DFT results

With TASK, we obtain for V_O with NH added, near the amorphous SiO2/amorphous InGaZnO4 interface (6.4 Å from interface 1 on the amorphous InGaZnO4 side) (remark: one site in one model; the glass itself may hold the carrier; the passivant doesn't stay bonded at the defect; a nearby site is lower; a lower state of another sort isn't counted; includes a wider rearrangement of the stack; an unsure charge correction; the same calculation in HSE06 missed its lab check) a +6/+3 CTL referenced to the VBM of amorphous InGaZnO4 of 0.45 eV.